At the rev-vdW-DF2 with HSE06 band edges level, palladium in an interstitial position (Pd(i)) in tetragonal PbTiO3 (atoms exchanged with reservoirs of the pure elements) (remark: a lower state may be missing; not checked against measurements) shows a formation energy with Fermi level in mid gap of 2.56 eV and a most stable charge with Fermi level in mid gap of 2 e.
According to r²SCAN with HSE06 band edges, a manganese atom occupying a gallium lattice site (Mn(Ga)) in GaAl7N8 (Cm, No. 8) (ordered compound, μi set to the pure elements) (remark: not checked against measurements) has a formation energy with Fermi level in mid gap of 1.27 eV and a most stable charge with Fermi level in mid gap of 0.00 e.
According to rev-vdW-DF2 with HSE06 band edges, Re on C's site in Si2CN4 (Aea2) (with the pure elements as reservoirs) (remark: not converged with the cell's size; not checked against measurements) has a formation energy with Fermi level in mid gap of 3.68 eV and a most stable charge with Fermi level in mid gap of -1 e.
At the rev-vdW-DF2 with HSE06 band edges level, a titanium atom occupying an indium lattice site (Ti(In)) in InAl3P4 (P-43m, No. 215) (ordered compound, μi set to the pure elements) (remark: not checked against measurements) shows a formation energy with Fermi level in mid gap of 0.04 eV and a most stable charge with Fermi level in mid gap of 1 e.
According to r²SCAN with HSE06 band edges, tungsten in an interstitial position (W(i)) in InAlP2 (P-4m2, No. 115) (atoms exchanged with reservoirs of the pure elements) (remark: a lower state may be missing; not checked against measurements) has a formation energy with Fermi level in mid gap of 4.79 eV and a most stable charge with Fermi level in mid gap of 1 e.
At the HSE06 hybrid DFT level, interstitial Pd in Ta3N5 (Cmcm) (with the pure elements as reservoirs) (remark: a lower state may be missing; a hybrid suits this metal reservoir poorly; not checked against measurements) shows a formation energy with Fermi level in mid gap of 0.55 eV, a most stable charge with Fermi level in mid gap of 2 e, a formation energy with Fermi level at valence band top (charge +2) of -1.73 eV, a formation energy with Fermi level at valence band top (charge +1) of -0.39 eV and a formation energy with Fermi level at valence band top (charge 0) of 0.99 eV.
At the rev-vdW-DF2 with HSE06 band edges level, manganese in an interstitial position (Mn(i)) in cubic Y2O3 (atoms exchanged with reservoirs of the pure elements) (remark: a lower state may be missing; not checked against measurements) shows a formation energy with Fermi level in mid gap of 2.41 eV and a most stable charge with Fermi level in mid gap of 2 e.
According to r²SCAN with HSE06 band edges, a scandium atom occupying an aluminum lattice site (Sc(Al)) in InAl7N8 (Cm, No. 8) (alloy with ordered site occupancy, 2a crystallographic site with 4 adjacent nitrogen atoms, 1.91 Å away on average, μi set to the energy per atom of each pure element) (remark: not checked against measurements) has a formation energy with Fermi level in mid gap of -0.18 eV and a most stable charge with Fermi level in mid gap of 0.00 e.
At the r²SCAN with HSE06 band edges level, silver in an interstitial position (Ag(i)) in ScAl7N8 (Cm, No. 8) (ordered compound, μi set to the pure elements) (remark: a lower state may be missing; not checked against measurements) shows a formation energy with Fermi level in mid gap of 5.84 eV and a most stable charge with Fermi level in mid gap of 1 e.
At the rev-vdW-DF2 with HSE06 band edges level, P on Se's site in Ge4Se3S (P-1) (an ordered alloy, on the 2i site with 3 Ge neighbours at a mean 2.56 Å, with the pure elements as reservoirs) (remark: not checked against measurements) shows a formation energy with Fermi level in mid gap of 0.84 eV and a most stable charge with Fermi level in mid gap of -1 e.
According to rev-vdW-DF2 with HSE06 band edges, a tin atom occupying an antimony lattice site (Sn(Sb)) in orthorhombic Sb2S3 (at the 4c position, 5 × S at ⟨d⟩ = 2.70 Å, Δμ = 0 for every species exchanged, relative to its elemental phase) (remark: not checked against measurements) has a formation energy with Fermi level in mid gap of -0.24 eV and a most stable charge with Fermi level in mid gap of -1 e.
At the HSE06 hybrid DFT level, a cerium atom occupying a magnesium lattice site (Ce(Mg)) in normal spinel MgAl2O4 (atoms exchanged with reservoirs of the pure elements) (remark: a hybrid suits this metal reservoir poorly; not checked against measurements) shows a formation energy with Fermi level in mid gap of -0.10 eV, a most stable charge with Fermi level in mid gap of 1 e, a formation energy with Fermi level at valence band top (charge +2) of -6.30 eV, a formation energy with Fermi level at valence band top (charge +1) of -3.69 eV and a formation energy with Fermi level at valence band top (charge 0) of 3.27 eV.